Simulation summary

compound & symmetry & case & theory & remark & result \\
\hline
zb-Al$_{0.83}$Sc$_{0.17}$N:Gd with Gd on 12.5% of cation sites & - & stress-free, one quasi-random Al34Sc8Gd6N48 cell & r2SCAN+rVV10 & not checked against measurements & lattice parameter a 4.563 angstrom \\
diamond cubic Si & Fd-3m & Cd on Si's site, charge +1, spin 3/2, about Td symmetry, nucleus: Cd with 4 Si at 2.58 Å, part of the defect and with the most spin & HSE06 & - & Voronoi spin population of the atom 0.367 electrons; site-projected net spin of s character (PAW sphere) -0.014 electrons; net p-electron spin within the atom's projector augmented-wave sphere 0.213 electrons; d-orbital spin population in the atom's PAW sphere 0.032 electrons; atomic f spin population ρ$_f$ (PAW sphere) 0.003 electrons \\
O2 adsorbed on Rh(111) precovered with 1.3 acac per nm² & - & 1.57 nm² cell, acac: acetylacetonate & optB88-vdW//rev-vdW-DF2 & the same calculation in rev-vdW-DF2 missed its lab check on clean surfaces & binding energy to the surface (negative if bound) -1.82 eV \\
bond-switching model of amorphous SiO$_2$ at normal density & - & reaction Si-O + HF → Si-F + H-O of one molecule with one Si-O bond, lowest found in a search over such bonds & r2SCAN on r2SCAN+rVV10 geometries & barely checked against measurements; the glass is a bond-switching model; probably about 0.2 eV too low, to judge by coupled cluster on molecules; the attacked bond doesn't fully break & relative TS energy ΔE$_{TS}$ (w.r.t. the gas-phase reactant and guest-free glass) 0.26 eV \\
C$_2$H$_5$* → CH$_3$CH* + H* on Co/Si-terminated CoSi(100) & - & - & rev-vdW-DF2 & not checked against measurements & reaction energy with each species adsorbed separately 0.31 eV \\
gaseous SF5⁻ & - & singlet, anion of: sulfur pentafluoride & ωB97X-D3(BJ) & - & Hirshfeld partial charge on sulfur 0.34 e; least positive Hirshfeld charge at a single F center -0.29 e; most positive Hirshfeld charge on a single F atom -0.16 e \\
clean Si0.75Ge0.25(001)-2×1, strained to the lattice of Si (−1.0%) & - & reaction GeH4(g) → GeH3* + H* (dissociative adsorption; GeH3 goes to the Ge atom and H to the Si atom) at the two atoms of one dimer (bare Si and bare Ge), 2.36 nm² cell & r2SCAN+rVV10 & one random arrangement of the alloy; other bonds change too & zero-point vibrational energy (ZPVE) correction to the barrier height, measured from the adsorbed state -0.03 eV; ZPE(TS) − ZPE(separated reactants) 0.00 eV \\
amorphous In-Ga oxide (In:Ga = 1:1) & - & O atom (bonded to 1 In and 2 Ga at 1.81 to 2.10 Å), defect-free, quenched sample 3 & r2SCAN & such values missed their lab check; a learned potential made the glass; the sign means little, as η is near 1 & ¹⁷O QCC (C_Q) 3.18 MHz; quadrupolar asymmetry 0.95 \\
self-trapped holes (a peroxide at charge +2) in amorphous In-Ga oxide (In:Ga = 1:2) & - & on atoms within a few Å of an O site at the top of the valence band, originally bonded to Ga at 1.85 Å, Ga at 1.89 Å, Ga at 1.92 Å, Fermi level at the conduction band minimum, against the perfect film & HSE06 & a learned potential made the glass; not checked against measurements, and a related check on crystals missed; a single hole may be bound too weakly; one site in one model & formation energy in charge state +1 2.19 eV \\
Mo(NMe2)4 adsorbed on hydroxylated α-Al2O3(0001), with 15.3 bridging OH per nm² & - & coverage 0.73 per nm², intact & r2SCAN+rVV10 & - & shortest hydrogen bond donated by surface O-H groups, H···N distance 2.29 angstrom; largest change in Mo-N bond length on adsorption 0.022 angstrom \\
ZnO (P63mc) with I on 2.78% of the O sites (1.2×10²¹ cm⁻³) & - & periodic array of neutral dopants, at the undoped r2SCAN lattice, no spin-orbit coupling & r2SCAN & the same calculation in HSE06 missed its lab check & electron optical mass parallel to c for the rigid-band host at equal carrier concentration 0.457 m₀; optical effective mass for E ⊥ c (pure host, rigid bands, equal electron count) 0.477 m₀ \\
zinc blende AlAs & F$\bar{4}$3m, #216 & oxygen interstitial defect ($\mathrm{O_{i}}$), neutral & r2SCAN + T-matrix and Boltzmann transport & this method missed its lab check; rough, as an atom is too loosely held to be harmonic & critical defect concentration for a 10% drop in κ$_L$ at 300 K 5.3e+18 cm^-3; critical defect concentration for a 50% drop in κ$_L$ at 300 K 7.4e+19 cm^-3 \\
gas-phase reaction GaMe2(OAc) → GaMe2 + OAc & - & - & PBE0-D3(BJ) & not checked against measurements & bond strength as the dissociation enthalpy at T = 298 K 466.3 kJ/mol; entropy of reaction at 298 K and 1 bar 189 J/(mol K) \\
bare Mo(110) surface & - & ordered monolayer of the thiol C18H38S (R-SH → RS* + ½ H2, R = octadecyl) & rev-vdW-DF2 & not checked against measurements; a small difference, which magnifies errors & reaction energy ΔE$_r$ per molecule inserted into the monolayer (from 3.58 to 4.09 molecules/nm², negative if downhill) -3.5 eV; reaction energy ΔE$_r$ per molecule inserted into the monolayer (from 4.09 to 4.77 molecules/nm², negative if downhill) -3.7 eV \\
Mn_Al at the Σ5 (310)[001] STGB in L1₂ Al$_3$Sc & - & most stable site, one solute atom per 1.06 nm² & r2SCAN & - & closest Mn-Al separation at the solute atom 2.54 angstrom; closest Mn-Sc separation at the solute atom 3.12 angstrom; Bader partial charge of the Mn impurity atom -0.93 e; Hirshfeld spin moment of the Mn solute 3.10 μB; Voronoi atomic volume of segregated Mn 15.8 Å³ \\
Pb$_3$Sr$_2$ & P4/mbm, #127 & r2SCAN structure & PBEsol & - & ρ₀λ product along a (constant mean free path approximation) 21.5 ×10⁻¹⁶ Ω m²; resistivity–mean free path product for transport along c, constant-λ approximation 22.2 ×10⁻¹⁶ Ω m²; ρλ (constant λ, from direction-averaged σ) 21.7 ×10⁻¹⁶ Ω m² \\
two-atom system of uncharged Zr and Cs in free space & - & lowest electronic state found, relative to the separate atoms & scalar-relativistic MP2 & not checked against measurements & interaction energy at a separation of 0.35 Å 8460.2 eV; interaction energy at a separation of 0.4 Å 5811.4 eV; interaction energy at a separation of 0.45 Å 4179.2 eV; interaction energy at a separation of 0.5 Å 3111.8 eV; interaction energy at a separation of 0.6 Å 1798.1 eV; interaction energy at a separation of 0.7 Å 1052.5 eV \\
low-density non-crystalline InGaZnO$_4$ (mass density 5.53 g/cm³) & - & Ga atom (bonded to 5 O at 1.85 to 2.05 Å), defect-free, quenched sample 1 & HSE06 on r2SCAN geometries & such values missed their lab check; a learned potential made the glass & ⁷¹Ga quadrupole coupling constant (C_Q) -19.4 MHz \\
hydroxylated monoclinic HfO$_2$($\bar{1}$11) with 2.3 terminal and 2.3 bridging OH/nm² & - & reaction (O)2Hf(C5H5)(NMe2)* + H2O → (O)2Hf(C5H5)(OH)* + HNMe2 (co-reactant's ligand exchange; following O-H* + HfCp(NMe2)3 → O-Hf(C5H5)(NMe2)2* + HNMe2 and then O-H* + O-Hf(C5H5)(NMe2)2* → (O)2Hf(C5H5)(NMe2)* + HNMe2; the grafted Hf is bonded to three O of the surface), 1.31 nm² cell & transition-state theory on ωB97M-V//r2SCAN+rVV10 & r2SCAN+rVV10 missed its lab check on barriers; the barrier may be largely the molecule's release from another site & log10(rate/s⁻¹) per free site from the gas at 1 Torr, 400 °C 4.7; log10 of the rate constant in s⁻¹ from the adsorbed state at 100 °C 1.3; log10 of the rate constant in s⁻¹ from the adsorbed state at 200 °C 3.8; log10 of the rate constant in s⁻¹ from the adsorbed state at 300 °C 5.5; log10 of the rate constant in s⁻¹ from the adsorbed state at 400 °C 6.6 \\
N on O's site in amorphous In-Ga-Zn oxide (In:Ga:Zn = 2:2:1) & - & at an O site originally bonded to Ga at 1.89 Å, In at 2.08 Å, In at 2.09 Å & HSE06 (relaxed in HSE06) & a learned potential made the glass; not checked against measurements, and a related check on crystals missed; one site in one model & donor ionization energy (+1/0) 0.05 eV; (0/-1) CTL below the CBM 1.20 eV; (+1/-1) CTL above the VBM 2.04 eV; (+1/0) CTL above the VBM 2.62 eV; acceptor ionization energy (0/-1) 1.47 eV \\
amorphous In-Ga-Zn oxide (In:Ga:Zn = 2:1:1) & - & In atom (with a share of the trapped electrons; neighbours O at 2.08, 2.19, 2.29, 2.49 and 2.51 Å; nearest metal Ga at 2.62 Å; 2.97 Å from the defect) at interstitial H (charge -1; as a hydroxyl; nearest metals In at 2.8 Å, In at 2.8 Å, In at 2.9 Å, In at 3.0 Å and In at 3.1 Å) & HSE06 on r2SCAN geometries & such values missed their lab check, which had only other elements; a learned potential made the glass; it may ionize in a larger cell; metals trap two of the electrons, and in HSE06 such forms are almost never as stable as charge +1; includes a lasting rearrangement of the glass & ¹¹⁵In C_Q -408 MHz; quadrupolar asymmetry 0.22 \\
surface decomposition of AlCl3* to AlCl2* + Cl* on the Al termination of Al3Ti(110) & - & - & rev-vdW-DF2 & this method puts whole depositions too far uphill & reaction energy with each species adsorbed separately 0.20 eV \\
non-crystalline Ta$_2$O$_5$ & - & reaction Ta-O + H2 → Ta-H + H-O of one molecule with one Ta-O bond, mean over 3 typical bonds & rev-vdW-DF2 on r2SCAN+rVV10 geometries & barely checked against measurements; a learned potential made the glass; probably about 0.2 eV too low, to judge by coupled cluster on molecules; the search is unsure in glasses with a metal; reducing the cations instead may be far more favourable; at some sites the attacked bond doesn't fully break; the search may have missed a lower form; at some sites a higher saddle may lie on the way & relative TS energy ΔE$_{TS}$ (w.r.t. the gas-phase reactant and guest-free glass) 1.93 eV \\
the gas-phase ion-pair formation e⁻ + CH2FBr → CH2F⁺ + Br⁻ + e⁻ & - & - & B2GP-PLYP-D3(BJ)//ωB97X-D3(BJ) & not checked against measurements & reaction threshold energy from thermochemistry at 0 K 8.62 eV \\